compound	space group	theory	shear modulus [GPa]	elastic modulus [GPa]
La₃Au₃Sb₄	No. 220	r²SCAN	40	102
Hf₃SnO₈	No. 3	r²SCAN	82	216
Cs2MgI4	I4/mmm	r2SCAN+rVV10	5	14
NaCu₄Rh₈O₁₆	No. 187	r²SCAN	26	70
Pt2Zn	P2/m	r²SCAN	70	191
Cu₃Hg₃Be₃Al₂BTe₁₂	No. 82	r²SCAN	26	66
Sc₅Hf₅C₂N₈	No. 166	r²SCAN	186	442
Y₁₂ScMg₄₅	No. 166	r²SCAN	24	61
Mg₃Ag₅	No. 115	r²SCAN	23	64
Fe₂Sb	No. 129	r²SCAN	46	118
RbNaTlGaF₆	No. 216	r²SCAN	26	66
Ti2Zn2N	P-3m1	r²SCAN	91	224
Rh₂Ti₃Cl₁₈	No. 98	r2SCAN+U	9	23
BaSr₄Be₂TiN₆	No. 129	GGA-PBEsol	29	78
LaNd₃Ga₄O₁₂	No. 6	r²SCAN	90	232
ordered Co₃Ge₀.₅Si₀.₅	No. 123	r²SCAN	93	244
Co₁₅Ni₂Sn	No. 123	r²SCAN	97	251
La₂BC	No. 12	r²SCAN	16	42
MnGeO₄	No. 65	r2SCAN+U	139	352
RbZr6O12	R-3	GGA-PBEsol	46	122
Cu₉O₈(O₂)	No. 2	r2SCAN+U+rVV10	48	129
GdGa₁₈B₅N₂₄	No. 1	r²SCAN	100	253
CaNdNiTaO₆	No. 7	r2SCAN+U	78	202
CuTcO₄	No. 2	r²SCAN	41	111
LuNi	I41/amd	r²SCAN	31	83
Ra₃Mo₂O₉	No. 167	r2SCAN+U	28	74
ZnInGa2As3Te	Cmc21	r²SCAN	33	84
K2BiNbO6	Pmc21	r²SCAN	73	180
Na₃SrNb₄O₁₂	No. 204	r²SCAN	103	250
W₃Pd	No. 129	r²SCAN	107	286
Cs₂MgBr₂Cl₂	No. 139	r²SCAN	8	21
GeNb₂Te₄	No. 14	r2SCAN+rVV10	25	62